Crystal; System; Theory; Remark; O 1s binding energy shift in the initial-state approximation, relative to the O mean in the pristine film [eV]; O 1s binding energy shift without final-state effects, relative to the same atom in the absence of the defect [eV]
a-InGaZnO4 cooled at a rate of 3 × 10¹² K/s; "O atom (bonded to 2 In, 1 Ga and 1 Zn; 3.24 Å from the defect) at an O vacancy holding one H (charge +1; as H on metal; the missing O was bonded to 3 In; nearest metals In at 1.9 Å, In at 2.2 Å, In at 2.3 Å, Ga at 2.9 Å and Ga at 3.5 Å)"; r2SCAN; "not checked against measurements; a learned potential made the glass; without the cell's charged background, about 0.2 eV higher per unit of positive charge; with the core hole its sign may differ"; 0.21; 0.03